Computed values

* Ga-Zn-O in the amorphous phase (Ga:Zn at. ratio 2:1), Ga atom (neighbours O at 1.78, 1.85 and 1.86 Å; H at 1.57 Å; nearest metal Zn at 2.83 Å; 1.57 Å from the defect) at an O vacancy holding two H (charge 0; as two H on metals; the missing O was bonded to 2 Ga and 1 Zn; nearest metals Ga at 1.7 Å, Zn at 1.8 Å, Ga at 2.1 Å, Ga at 3.0 Å and Ga at 3.3 Å): DFT-r2SCAN (remark: not checked against measurements; a learned potential made the glass; with the core hole its sign may differ) initial-state Ga 1s core-level binding energy shift relative to the Ga average in the defect-free film -0.55 eV, initial-state chemical shift of the Ga 1s XPS binding energy from the same atom's defect-free value -0.12 eV
* amorphous In-Ga-Zn oxide (In:Ga:Zn = 1:4:1), O atom (neighbours Ga at 1.83 Å (which has 4 O), Ga at 1.90 Å (4 O), Zn at 2.00 Å (4 O); 2.4 Å from the defect) at an O vacancy (charge +2; the missing O was bonded to 2 Ga and 1 Zn; nearest metals Ga at 2.3 Å, Zn at 2.4 Å, Ga at 2.6 Å, Ga at 3.5 Å and Ga at 3.6 Å): LAK with a full core hole on r2SCAN geometries (remark: such values missed their lab check; a learned potential made the glass) E_onset(with defect) − E_onset(without defect) for the same atom's O K-edge absorption 0.06 eV, E_centroid(with defect) − E_centroid(without defect) for the same atom's O K-edge absorption -0.24 eV
* wurtzite gallium nitride, Os(Ga), charge +3, spin 1, about C3v symmetry, nucleus: Ga with 4 N at 1.91 to 2.07 Å, 3.27 Å from the atom with the most spin, mean of 6 alike: DD-PBE0 on HSE06 geometries (remark: the isotropic part lacks core polarization) isotropic hf interaction constant a of ⁶⁹Ga 16.6 MHz, dipolar hyperfine coupling T(⁶⁹Ga) (A∥ = A_iso + 2T) 3.76 MHz
* carbon (Fd-3m, #227), W(C), charge +2, W relaxed off the site, no free-carrier scattering, 1e20 defects/cm³: HSE06 (partly with r2SCAN force constants) + T-matrix and Boltzmann transport (remark: the same calculation in r2SCAN missed its lab check on dopants that give free carriers; from a small supercell, whose images affect the defect strongly) lattice thermal conductivity (LTC) at T = 200 K 458 W m⁻¹ K⁻¹, lattice thermal conductivity (LTC) at T = 400 K 343 W m⁻¹ K⁻¹, lattice thermal conductivity (LTC) at T = 600 K 332 W m⁻¹ K⁻¹
* relaxed Si0.75Ge0.25(001) capped with SiO2, O atom (bonded to 2 Si at 1.62 to 1.68 Å with an angle of 116°; 3.0 Å from the defect's centre; 0.4 Å into the amorphous SiO2 from the interface) at a Ge dangling bond (backed by two Si and one Ge) (charge 0; spin moment 1 μB; 1.4 Å into the Si0.75Ge0.25 from the interface) in a stack: r2SCAN ΔSCF on HSE06 geometries (remark: atoms' shifts narrowly missed their lab check; one small model of the interface; the alloy is an ordered stand-in; the mean of any spin-split line) ΔBE (O 1s, same atom, with defect minus without) -0.03 eV
* aqueous-phase Hf–O bond scission in the cluster model Hf(OH)3–OZr(OH)3 of doped or mixed HfO2, etchant HF2⁻, 3 further explicit waters, etchant at 1 mol/L, a path on which the metal first binds the new group: ωB97M-V/C-PCM//B3LYP-D4 (remark: this method missed its lab check; includes the metal's uptake of water; the metal may hold too few waters; forms with a further bridge, which can be much lower, were left out) Gibbs energy of activation for TS1 measured from the separated reactants (Hf-F formation and H transfer, 25 °C) -107.3 kJ mol⁻¹, G(first intermediate) − G(separated reactants) at 25 °C (intermediate with the bond intact and a new non-water group on the metal) -181.9 kJ mol⁻¹, Gibbs free energy of TS2 (Hf–F bond formation) relative to the separated reactants at 25 °C -159.7 kJ mol⁻¹, G(INT2) − G(separated reactants) at 25 °C (bond intact, new non-aqua ligand on the metal) -226.6 kJ mol⁻¹, Gibbs energy ΔG of the Hf–O bond-breaking transition state TS3 at 25 °C referenced to infinitely separated reactants -176.0 kJ mol⁻¹
* perovskite SrZrO3 with 1 Zr replaced by Si in a supercell of 8 formula units, stress-free, space group R-3, pseudocubic axes a ≤ b ≤ c, single domain at 0 K and fixed strain: DFT-PBEsol (remark: the same calculation in r2SCAN+rVV10 missed its lab check) lowest principal static k-value 38.0, intermediate principal static dielectric constant 38.0, maximum static dielectric eigenvalue ε_max 78.0
* gas-phase proton-transfer reaction AlH(CH3)2 + CH3CH2OH → Al(CH3CH2O)(CH3)2 + H2: CCSD(T)//ωB97X-D3(BJ) (remark: the same calculation in ωB97M-V missed its lab check on activation energies) Δ‡H at 298 K (singlet PES, referenced to separated reactants) -34.3 kJ mol⁻¹
* phosphorus substituting for carbon with added hydrogen close to the interface of SiO2 with the (0001) and (000-1) faces of 4H-SiC, 3.8 Å into the 4H-SiC from interface 1, the Si face, (0001), of 4H-SiC against SiO2: HISS (remark: one site in one model; the passivant doesn't stay bonded at the defect; not checked against measurements) energy change on passivation with the atomic chemical potential set by H2 molecules and the Fermi level at the center of the 4H-SiC bandgap (negative if energy is released) 2.15 eV
* monoclinic hafnia, Cu(i)-Lu(Hf) complex, charge +1, spin 1/2, about C1 symmetry, nucleus: Cu with 4 O at 1.90 to 1.92 Å and 2 Hf at 2.55 Å, part of the defect and with the most spin: DFT-HSE06 (remark: not checked against measurements) ⁶³Cu NQCC (eQV_zz/h) 16.3 MHz, ηQ 0.24
* non-crystalline In–Ga–Zn oxide with [In]:[Ga]:[Zn] = 4:1:1, Ga atom (bonded to 5 O; 3.77 Å from the defect) at an O vacancy with one H 3.7 Å away (charge -1; as H on metal; the missing O was bonded to 4 In; the metals nearest to the vacant site are Ga at 1.7 Å, In at 1.7 Å, In at 1.8 Å, In at 3.2 Å and Zn at 3.6 Å): DFT-r2SCAN (remark: such values missed their lab check; a learned potential made the glass; it may ionize in a larger cell; metals trap two of the electrons, and in HSE06 such forms are almost never as stable as charge +1) C_Q(⁷¹Ga) -15.1 MHz, asymmetry parameter η of the electric field gradient tensor 0.43
* Mo_3 cluster on the clean m-ZrO2(-111) surface, lowest flat-lying form: r2SCAN+rVV10 (remark: the flat form isn't level) r_min(Mo-Mo) within the cluster 2.16 angstrom, nearest-neighbour distance to surface O 2.07 angstrom, sum of the Bader charges of the cluster atoms 0.68 e, sum of the Hirshfeld spin moments of the cluster atoms 0.1 μ_B, adhesion energy of the cluster to the support, without cluster relaxation energy (positive = attractive) 5.25 eV
* pristine am-Al2O3 surface, surface Al atom (bonded to 4 O; 2.2 Å below the adsorbate-free surface's top heavy atom) beside intact adsorbed pyridine, coverage 0.90 per nm²: r2SCAN ΔSCF on r2SCAN+rVV10 geometries (remark: one small patch, and a learned potential made the glass; a bond of the surface opens) Al 2p3/2 chemical shift referenced to the substrate's own Al 2p3/2 line 0.35 eV, Al 2p3/2 initial-state shift vs. the substrate line 0.24 eV, final-state (screening) contribution to the Al 2p3/2 binding energy shift from the substrate line 0.11 eV
* a-Ga2O3, Ga atom (bonded to 4 O at 1.83 to 1.92 Å) (the lower in coupling of 2 such), defect-free, quenched sample 6: DFT-r2SCAN (remark: such values missed their lab check; a learned potential made the glass; the sign means little, as η is near 1) C_Q(⁷¹Ga) -18.3 MHz, asymmetry parameter η of the electric field gradient tensor 0.91
* Al(CH3)Cl2* → Al(CH3)Cl* + Cl* on the Al-terminated NiAl(100) surface: harmonic transition-state theory on r2SCAN+rVV10//rev-vdW-DF2 (remark: the same calculation in rev-vdW-DF2 missed its lab check on barriers) log10 of the forward rate constant in s⁻¹ at 200 °C 9.8, log10 of the forward rate constant in s⁻¹ at 300 °C 10.4, log10 of the forward rate constant in s⁻¹ at 400 °C 10.8, log10 of the backward rate constant in site⁻¹ s⁻¹ at 300 °C and unit coverages 10.5, log10 of the reaction probability per gas-surface collision at 300 °C 0.0
* magnesium fluoride (P4_2/mnm, #136), rutile-type structure, in shear on (010) along [001], other stresses relaxed: DFT-r2SCAN minimum phonon frequency over q-points commensurate with a small supercell at a shear strain of 31.5% (excluding acoustic modes at Γ, imaginary given as negative) 2.83 THz
* interstitial O2 molecule in amorphous In-Ga-Zn oxide (In:Ga:Zn = 1:3:2), mean over sites beside voids: HISS + transition-state theory with r2SCAN prefactors (remark: a learned potential made the glass; not checked against measurements; it may sooner change its charge at most sites; a lower hop is often missed; one hop doesn't show how mobile it is) lg of the lowest-barrier O2 hop rate in s⁻¹ at 100 °C and charge 0 -13.7, lg of the lowest-barrier O2 hop rate in s⁻¹ at 250 °C and charge 0 -6.3, lg of the lowest-barrier O2 hop rate in s⁻¹ at 400 °C and charge 0 -2.1
* Sc2O3 (amorphous), reaction Sc-O + HF → Sc-F + H-O of one molecule with one Sc-O bond, at one 2.04 Å bond picked as typical, with the attacked Sc bonded to 5 O, and the leaving O to 4 Sc at angles of 88°, 89° and 134° to the bond, in the product: r2SCAN+rVV10 (remark: a learned potential made the glass; other bonds change too; the molecule falls apart with no barrier; the attacked bond doesn't fully break) Bader effective charge of the Sc being attacked 2.04 e, net Bader charge on the departing O -1.39 e, Bader charge q of the F from the incoming molecule -0.82 e, QTAIM charge of the transferred H atom 0.65 e
* reaction Rh(C2H4)2(Cp)* + O* → Rh(cyclo[CCHCHCHCH])(C2H4)2* + OH* on Rh(111): harmonic transition-state theory on r2SCAN+rVV10//rev-vdW-DF2 (remark: the same calculation in rev-vdW-DF2 missed its lab check on barriers; an adsorbate's ring lies on the surface, and has nearly left its metal; the slab's lower magnetic state isn't used) log10 of the backward rate constant in site⁻¹ s⁻¹ at 300 °C and unit coverages -11.3
* tungsten diselenide (P6_3/mmc, #194), 2H polytype, in shear on (0001) along [2-1-10], other stresses relaxed: r2SCAN+rVV10 change in volume when sheared to 8.8% strain 1.5 %, change in volume when sheared to 10.5% strain 1.8 %
* gaseous RuCpCl(CO), name: carbonylchloro(cyclopentadienyl)ruthenium: G0W0@ωB97X-D3(BJ)//ωB97X-D3(BJ) (remark: not checked against measurements) EB of occupied level 13 (numbered from the HOMO, degenerate levels grouped) 15.7 eV, EB of occupied level 14 (numbered from the HOMO, degenerate levels grouped) 18.6 eV, EB of occupied level 15 (numbered from the HOMO, degenerate levels grouped) 18.8 eV, EB of occupied level 16 (numbered from the HOMO, degenerate levels grouped) 19.1 eV, EB of occupied level 17 (numbered from the HOMO, degenerate levels grouped) 23.0 eV, EB of occupied level 18 (numbered from the HOMO, degenerate levels grouped) 23.7 eV
* anatase TiO2 supercell of 16 formula units with 1 Zn and 2 Ta substituting for Ti, lowest arrangement found, stress-free: DFT-PBEsol (remark: the same calculation in r2SCAN+rVV10 missed its lab check; the rutile cell can't hold a distortion that may lower it; these methods wrongly put other TiO2 phases below rutile) total energy with respect to the rutile phase -42.7 meV per formula unit
* reaction NiCp(NO)* → Ni(cyclo[CCHCHCHCH])(NO)* + H* on Si-terminated NiSi2(111) precovered with 5.2 I per nm², 1.15 nm² cell: optB88-vdW//rev-vdW-DF2 (remark: the same calculation in rev-vdW-DF2 missed its lab check on clean surfaces' barriers; it binds differently on the clean surface) transition-state energy relative to that on the clean surface, both referenced to the gas phase 0.91 eV
* H3PO4 attack on a Sn(OH)3-OSn(OH)3 cluster representing SnO2 with Sn–O bond rupture in aqueous medium, 2 further explicit waters, etchant at 1 mol/L, a path on which the metal first binds the new group: ωB97M-V/SMD//B3LYP-D4 (remark: this method missed its lab check; includes the metal's uptake of water; the metal may hold too few waters; forms with a further bridge, which can be much lower, were left out) reactant-complex free energy at 25 °C, referenced to the free reactants -57.9 kJ mol⁻¹, Gibbs energy of activation for TS1 measured from the separated reactants (Sn-O formation and H transfer, 25 °C) -46.9 kJ mol⁻¹, G(first intermediate) − G(separated reactants) at 25 °C (intermediate with the bond intact and a new non-water group on the metal) -98.7 kJ mol⁻¹, G(INT2) − G(separated reactants) at 25 °C (bond intact, new non-aqua ligand on the metal) -117.9 kJ mol⁻¹, free energy of the product complex with respect to the isolated reactants at 25 °C -68.4 kJ mol⁻¹